Within GGA-PBEsol, a (110)-oriented surface of RuRh$_{2}$Co$_{2}$ (I4/mmm) (d$_{slab}$ = 7.5 Å) is found to have an avg. NN distance r$_{NN}$ of 2.431 Å, a separation of the film's two opposite outermost atomic planes of 5.566 Å and a shortest interatomic distance of 2.300 Å.
Within GGA-PBE, a (11-20)-oriented surface of TaNbC (P3m1) (d$_{slab}$ = 7.8 Å) is found to have an avg. NN distance r$_{NN}$ of 2.126 Å, a separation of the film's two opposite outermost atomic planes of 6.124 Å and a shortest interatomic distance of 2.092 Å.
A (11-20)-oriented surface of ordered In$_{0.5}$Al$_{0.5}$N (R-3m) (d$_{slab}$ = 9.2 Å) was studied in GGA-PBEsol, where its avg. NN distance r$_{NN}$ equals 2.024 Å, its separation of the film's two opposite outermost atomic planes equals 8.042 Å and its shortest interatomic distance equals 1.906 Å.
Within GGA-PBE, the (10-10) surface of Mg5In (P-62m) (9.6 Å film) is found to have an avg. NN distance r$_{NN}$ of 3.121 Å, a separation of the film's two opposite outermost atomic planes of 7.918 Å and a shortest interatomic distance of 3.100 Å.
Within GGA-PBE, a (10-10)-oriented surface of ordered PbS$_{0.75}$Se$_{0.25}$ (R-3m) (d$_{slab}$ = 6.2 Å) is found to have an avg. NN distance r$_{NN}$ of 2.735 Å, a separation of the film's two opposite outermost atomic planes of 7.689 Å and a shortest interatomic distance of 2.561 Å.
Within GGA-PBEsol, a (010)-oriented surface of SbPO$_{4}$ (P2$_{1}$/m) (d$_{slab}$ = 14.6 Å) is found to have an avg. NN distance r$_{NN}$ of 1.648 Å, a separation of the film's two opposite outermost atomic planes of 13.10 Å and a shortest interatomic distance of 1.528 Å.
Within r²SCAN, the (010) surface of MgCd2C3N6 (C2/m) (15.5 Å film) is found to have an avg. NN distance r$_{NN}$ of 1.487 Å, a separation of the film's two opposite outermost atomic planes of 13.66 Å and a shortest interatomic distance of 1.226 Å.
Within rev-vdW-DF2, a free-standing 2D crystal of yellow TlI (thickness 1 layer) is found to have an avg. NN distance r$_{NN}$ of 3.309 Å, a thickness t measured between outermost atomic centres of 3.476 Å and a cell length a of 4.928 Å.
The (0001) surface of GaAlO3 (R-3) (8.9 Å film) was studied in GGA-PBE, where its avg. NN distance r$_{NN}$ equals 1.874 Å, its separation of the film's two opposite outermost atomic planes equals 6.965 Å and its shortest interatomic distance equals 1.794 Å.
A (10-10)-oriented surface of MgZn$_{5}$O$_{6}$ (P31m) (d$_{slab}$ = 4.9 Å) was studied in GGA-PBEsol, where its avg. NN distance r$_{NN}$ equals 1.892 Å, its separation of the film's two opposite outermost atomic planes equals 3.270 Å and its shortest interatomic distance equals 1.857 Å.
Within GGA-PBE, a (100)-oriented surface of NbMoSi$_{4}$ (Cmmm) (d$_{slab}$ = 9.2 Å) is found to have an avg. NN distance r$_{NN}$ of 2.595 Å, a separation of the film's two opposite outermost atomic planes of 7.028 Å and a shortest interatomic distance of 2.539 Å.
Within GGA-PBEsol, a (001)-oriented surface of C49 TiSi$_{2}$ (d$_{slab}$ = 10.7 Å) is found to have an avg. NN distance r$_{NN}$ of 2.466 Å, a separation of the film's two opposite outermost atomic planes of 9.115 Å and a shortest interatomic distance of 2.369 Å.
Within GGA-PBEsol, a (100)-oriented surface of CrMn$_{2}$Se$_{3}$ (Immm) (d$_{slab}$ = 5.6 Å) is found to have an avg. NN distance r$_{NN}$ of 2.521 Å, a separation of the film's two opposite outermost atomic planes of 3.581 Å and a shortest interatomic distance of 2.467 Å.
A (001)-oriented surface of MnAs (Pnma) (d$_{slab}$ = 6.0 Å) was studied in GGA-PBEsol, where its avg. NN distance r$_{NN}$ equals 2.374 Å, its separation of the film's two opposite outermost atomic planes equals 5.305 Å and its shortest interatomic distance equals 2.332 Å.
Within GGA-PBEsol, a (11-20)-oriented surface of EuGeN$_{2}$ (P3m1) (d$_{slab}$ = 3.5 Å) is found to have an avg. NN distance r$_{NN}$ of 1.911 Å, a separation of the film's two opposite outermost atomic planes of 1.966 Å and a shortest interatomic distance of 1.765 Å.
Within GGA-PBEsol, the (10-10) surface of Ta5NbN6 (P-62m) (13.5 Å film) is found to have an avg. NN distance r$_{NN}$ of 2.043 Å, a separation of the film's two opposite outermost atomic planes of 12.57 Å and a shortest interatomic distance of 1.954 Å.